Computed values

With HSE06 on r2SCAN geometries, we obtain for a Ga atom (bonded to 4 O; 2.63 Å from the defect) at interstitial H (charge -1; as a hydroxyl; nearest metals Ga at 2.4 Å, Ga at 2.5 Å, Ga at 2.6 Å, Ga at 3.1 Å and Ga at 3.2 Å) in amorphous Ga-Zn oxide (Ga:Zn = 5:1) (remark: such values missed their lab check; a learned potential made the glass; metals trap two of the electrons; includes a lasting rearrangement of the glass) a gallium-71 quadrupolar coupling C_Q of 18.9 MHz.
With r2SCAN on HSE06 geometries, we obtain for C on B's site next to O on N's site in BN (F-43m) (charge +1, spin 1/2, about C3v symmetry, nucleus: B with 1 O at 1.53 Å and 3 N at 1.53 to 1.55 Å, 2.91 Å from the atom with the most spin, mean of 3 alike) a ¹¹B nuclear quadrupole coupling eQV_zz/h of 1.36 MHz and a site spin magnetisation (Voronoi-cell integration) of 0.001 electrons.
With ωB97X-D3(BJ), we obtain for gas-phase silyl group transfer between RhCl₃ and Si₂Cl₆ producing Rh(SiCl₃)Cl₂ and SiCl₄ (remark: a ground state's spin is unsure) a molar reaction entropy ΔrS at T = 298 K and p = 1 bar of -6.5 J/(mol K) and a reaction zero-point energy change ΔE_ZPE of 1.4 kJ/mol.
Calculations on an O vacancy with added H near the interface of amorphous HfO2 on amorphous Al2O3 (5.5 Å into the amorphous HfO2 from interface 1) with HISS (remark: one site in one model; a metastable level in HSE06; the passivant doesn't stay bonded at the defect; includes a wider rearrangement of the stack; an unsure charge correction; its depth differs with its charge; the same calculation in HSE06 missed its lab check) yield an Et − Ev (+3/+2), a-HfO₂ of 4.97 eV.